Computed values

Compound, Method, Ti–Cl bond distance in the adsorbate [angstrom]
TiCpCl adsorbed on Si-terminated TiSi(210) (axes b < c < a), rev-vdW-DF2, 2.38